RbAgF3 (Pm-3m), (110) surface by r2SCAN -> E_vac − EF 6.53 eV
copper zinc nickel oxide (CuZnNiO3) (P-1) by r2SCAN+U -> calculated density 6.69 g cm⁻³, E_compound − E_competing phases 63 meV per atom